{"formula": "Ir₇Cd", "sg": "Immm", "xc": "HSE06", "density of states N(E) averaged over approximately EF ± 0.4 eV [states/eV per atom]": 0.612}
{"formula": "Nb₃W₃Al₂", "sg": "R32", "xc": "rev-vdW-DF2", "density of states N(E) averaged over approximately EF ± 0.4 eV [states/eV per atom]": 0.967}
{"formula": "Ca2Rh3As", "sg": "R-3m", "case": "neutral As vacancy, 24-atom cell", "xc": "SG4", "density of states N(E) averaged over approximately EF ± 0.4 eV [states/eV per atom]": 0.647}
{"formula": "Ta₈Ir", "sg": "I4/mmm", "case": "neutral Ta-site vacancy (8-fold site), calculated in a cell of 27 atoms", "xc": "PBEsol", "density of states N(E) averaged over approximately EF ± 0.4 eV [states/eV per atom]": 0.890}
{"formula": "ordered Ta₀.₇₅Nb₀.₂₅W", "sg": "Pmmm", "case": "Cr replacing Nb, 1 of 4 replaced", "xc": "HISS", "density of states N(E) averaged over approximately EF ± 0.4 eV [states/eV per atom]": 0.604}
{"formula": "ordered Hf₀.₇₅Zr₀.₂₅Co", "sg": "R3̄m", "case": "neutral Co-site vacancy (next to 5 Hf and 3 Zr), calculated in a cell of 32 atoms", "xc": "PBEsol", "density of states N(E) averaged over approximately EF ± 0.4 eV [states/eV per atom]": 0.982, "electron spin polarization in an energy window around EF [%]": -0.38, "total spin magnetic moment of the cell [μ_B]": 6.39, "largest on-site spin moment [μ_B]": 0.861}
{"formula": "rock-salt titanium monocarbide", "xc": "vdW-DF3-opt1", "density of states N(E) averaged over approximately EF ± 0.4 eV [states/eV per atom]": 0.160}
{"formula": "NiAu7", "sg": "Fm-3m", "xc": "HSE06", "remark": "doubtful", "density of states N(E) averaged over approximately EF ± 0.4 eV [states/eV per atom]": 0.284}
{"formula": "Cu3Sn", "sg": "P63/mmc", "case": "Ni substituting for Sn, 1 in 6", "xc": "HSEsol", "density of states N(E) averaged over approximately EF ± 0.4 eV [states/eV per atom]": 0.240}
{"formula": "ordered Hf₀.₂₅Zr₀.₅Ti₀.₂₅N", "sg": "P4mm", "case": "Nb replacing Zr (site 1 of 2), 1 of 8 replaced", "xc": "mBEEF", "density of states N(E) averaged over approximately EF ± 0.4 eV [states/eV per atom]": 0.360}
{"formula": "TiAu4", "sg": "I4/m", "xc": "AM05", "density of states N(E) averaged over approximately EF ± 0.4 eV [states/eV per atom]": 0.767}
{"formula": "Ca₂ScPd₃As₄", "sg": "P4̄m2", "xc": "HISS", "density of states N(E) averaged over approximately EF ± 0.4 eV [states/eV per atom]": 0.309}
{"formula": "Heusler HfAu₂In", "case": "Pb replacing In, 1 of 8 replaced", "xc": "r²SCAN+rVV10", "density of states N(E) averaged over approximately EF ± 0.4 eV [states/eV per atom]": 0.322}
{"formula": "Ca₅Mg", "sg": "P6̄2m", "case": "neutral Ca-site vacancy (next to 10 Ca and 2 Mg), calculated in a cell of 36 atoms", "xc": "OFR2", "density of states N(E) averaged over approximately EF ± 0.4 eV [states/eV per atom]": 1.095}
{"formula": "Hf₂ZrC₂N", "sg": "P3m1", "case": "B replacing C (next to 6 Hf), 5.56% B doping", "xc": "PBEsol", "density of states N(E) averaged over approximately EF ± 0.4 eV [states/eV per atom]": 0.174}
{"formula": "MgGa₂Al₂", "sg": "I4/mmm", "case": "neutral Mg-site vacancy, calculated in a cell of 45 atoms", "xc": "HSE06", "density of states N(E) averaged over approximately EF ± 0.4 eV [states/eV per atom]": 0.250}